DFT results

ordered MoSe₁.₇₅S₀.₂₅ (R3m), ultrathin sheet, 2 layers by r2SCAN+D3(BJ) (remark: doubtful) → electron affinity 3.96 eV
Nb₂VSnO₈ (Imm2) by GGA-PBEsol → density of states within about 0.4 eV of the Fermi level 0.408 states/eV per atom, spin polarisation near the Fermi level 45.40 %, largest spin moment on one atom 1.875 μB
PdZn, (101) thin film, about 9 Å thick by r²SCAN → density of states within about 0.2 eV of the Fermi level 0.314 states/eV per atom
beryllium chloride (BeCl₂) (P3̄m1), ultrathin sheet, 2 layers by r2SCAN+D4 → electron affinity 1.45 eV
Ga₅AlN₆ (R3) by HSE06 → computed widest gap near the Fermi level 3.589 eV, computed gap between filled and empty levels 3.589 eV
InSc₂N₃ (Amm2), Zn at the In position (site 1 of 2), 1 in 4 by GGA-PBEsol → substitution energy 0.84 eV
TaWMo2 (Fm-3m) by PW91 → density of states within about 0.2 eV of the Fermi level 0.471 states/eV per atom, mean Fermi velocity 7.194 10⁵ m/s
In5GaTe2Se4 (Cm), sheet, 1 layer by HSE06@PBE (remark: doubtful) → electron affinity 4.23 eV
lithium (Li) (Im3̄m), neutral Li vacancy, 32-atom cell by GGA-PBE → density of states within about 0.4 eV of the Fermi level 0.484 states/eV per atom
H₄CdZnO₄ (P2/m) by r²SCAN → computed band gap 2.56 eV
V₂TaNbO₈ (Imm2) by GGA-PBEsol → density of states within about 0.4 eV of the Fermi level 0.382 states/eV per atom, spin polarisation near the Fermi level 83.13 %, largest spin moment on one atom 1.682 μB, energy of mixing from VNbO4 and VTaO4 in the I41md structure 0.063 meV/atom
Sn₅SiGe₆ (P31m), neutral Li interstitial defect, 36-atom cell, from the pure elements by GGA-PBE → defect formation energy -0.26 eV
MgCdSTe (R3m), (112̄0) slab, 4.3 Å film by HSE06 → computed band gap 3.47 eV
CoPtNiAl3 (Amm2), (010) surface, 4.1 Å film by GGA-PBEsol → work function 4.87 eV
NaMo₃S₃ (P6₃/m), Ag at the Na position, 1 in 4 by GGA-PBE → lattice constant a 8.427 Å, lattice constant c 4.435 Å, mean distance from the doped site to its 12 nearest neighbours 3.291 Å, change in volume per atom -2.168 %
β-copper(I) chloride, (112̄0) slab, 7.7 Å film by PW91 → surface energy 0.07 J/m²
PVO₄ (I4̄), (100) slab, 7.9 Å film by WC → ionization potential 6.67 eV
hcp copper, (0001) slab, 8.4 Å film by GGA-PBE (remark: doubtful) → mean distance to the nearest neighbour 2.564 Å
α-germanium nitride by HSE06@PBE → computed widest gap near the Fermi level 3.716 eV, computed gap between filled and empty levels 3.716 eV
Sn₂Si₆C₇Ge (P3m1), vanadium at the Sn position (site 1 of 2), 16.7% V by LDA → density of states within about 0.4 eV of the Fermi level 0.156 states/eV per atom, spin polarisation near the Fermi level 23.42 %, net spin moment of the cell 1.214 μB, largest spin moment on one atom 0.999 μB
AuGa, (001) thin film, about 9 Å thick, with In for the outermost Ga by LDA (remark: doubtful) → density of states within about 0.2 eV of the Fermi level 0.383 states/eV per atom
CoNi₂Si₆ (P3̄m1), (112̄0) slab, 3.8 Å film by GGA-PBE → work function 4.60 eV
SrCd (Pm3̄m), neutral N interstitial defect, 32-atom cell by GGA-PBEsol → largest shift of a host atom 0.255 Å
zinc-blende gallium arsenide (F4̄3m), (110) slab, 4.0 Å film by HSE06@PBE → ionization potential 5.59 eV [observed: ionisation energy = 5.56 eV ((110) face)]